Calculated properties

1. orthorhombic Mo4Ag [Fmmm]: EAM (force field) B0 197 GPa